Simulation summary

crystal, symmetry, system, functional, remark, work function φ [eV]
TaWC, "P3m1, trigonal", "(11-20) surface plane, t_film = 6.1 Å", DFT-PBE, -, 3.98
Cu3Al2, "C2/m, monoclinic", "(001) surface plane, t_film = 4.3 Å", DFT-PBEsol, -, 4.22
ZrCuSi2, "P4/nmm, tetragonal", "(100) surface plane, t_film = 3.7 Å", DFT-PBE, -, 4.61
BiSb3Te6, -, "I(Te) (site 5 of 6) in a sheet, on 1 of 12 sublattice sites", PBE+D3, doubtful, 3.99